orthorhombic Sc₉Hf₂Zr (Immm, No. 71) (-2.25% [010] uniaxial strain, lateral dimensions fixed) was studied in r2SCAN, where its lowest zone-center optical phonon frequency (negative if imaginary) equals 73.60 1/cm. orthorhombic Ba₂Sr₂SbBr₅ (Immm, No. 71) was studied in EV93, where its average high-frequency dielectric constant equals 3.938 and its n∞ (orientational average) equals 1.984. Within PBEsol, trigonal BeZnSe₂ (P3m1, No. 156) is found to have a lowest zone-center optical phonon frequency (negative if imaginary) of 69.05 1/cm, a direction-averaged lattice contribution to the thermal conductivity at 300 K of 22.99 W/(m K), a phonon thermal conductivity perpendicular to the c-axis at 300 K of 25.08 W/(m K), a c-axis lattice thermal conductivity at 300 K of 18.82 W/(m K) and a mean phonon thermal conductivity κph at 300 K, excluding phonon-isotope scattering of 25.58 W/(m K). Within PBEsol, GaTlF6 (R-3) is found to have a lowest zone-center optical phonon frequency (negative if imaginary) of 116.7 1/cm, an average high-frequency dielectric constant of 2.761 and a n∞ (orientational average) of 1.662. In4N2PAs (I-4) was studied in HSEsol, where its volume equals 20 Å3/atom. Within HSE06, cubic V₃Ru (Pm3̄n, No. 223) (remark: doubtful: the average over energy may be far from the value at the Fermi level itself, and can even change the other way) is found to have a density of states within about 0.2 eV of the Fermi energy of 0.577 states/eV per atom. monoclinic Ti₂MoZr₆N₃ (C2/m, No. 12) (uniaxial strain ε = -2% along [010]) was studied in r2SCAN, where its volume equals 17 Å3/atom. LuCo2BGe (I4mm) was studied in MACE-MPA-0 (machine-learned potential), where its Hill shear modulus equals 65.83 GPa, its Hill-averaged Young's modulus equals 166.7 GPa, its c11 equals 213.1 GPa, its c12 equals 75.75 GPa, its c13 equals 90.78 GPa and its c33 equals 142.7 GPa. tetragonal Ti₄MoIr₃ (P4/mmm, No. 123) was studied in SevenNet-l3i5 (machine-learned potential), where its heat of formation equals -0.7 eV atom⁻¹. tetragonal HfIr₂Ga (I4/mmm, No. 139) was studied in MACE-MPA-0 (machine-learned potential), where its c44 equals 82.45 GPa, its Poisson's ratio from the Hill-averaged bulk and shear moduli equals 0.353, its longitudinal wave speed cL in a polycrystal equals 4.384 km s⁻¹, its polycrystalline transverse sound velocity equals 2.092 km s⁻¹ and its Debye temperature derived from elastic moduli equals 279.5 K. Within PET-MAD-S 1.6 (machine-learned potential), cubic RaHfO₃ (Pm3̄m, No. 221) is found to have a lowest zone-center optical phonon frequency (negative if imaginary) of 105.4 1/cm. Within PBEsol, monoclinic Ba₃In₂As₃P (C2, No. 5) is found to have a longitudinal wave speed cL in a polycrystal of 3.598 km s⁻¹, a polycrystalline transverse sound velocity of 1.996 km s⁻¹ and a Debye temperature derived from elastic moduli of 211.1 K. YScO2H2 (P-4m2) was studied in vdW-DF2 (remark: doubtful: it includes the strain energy of another functional's geometry), where its heat of formation equals -2.5 eV atom⁻¹. InScGe2O7 (C2) (on the lattice of YScGe2O7) was studied in r2SCAN+D3(BJ), where its calculated minimum vertical band gap equals 3.398 eV. Within HSEsol, hexagonal HfZr₂TiN₄ (P6̄m2, No. 187) is found to have a volume of 11 Å3/atom. Within SevenNet-0+D3(BJ) (machine-learned potential), orthorhombic InOCl (Pmmn, No. 59) is found to have a volume of 20 Å3/atom.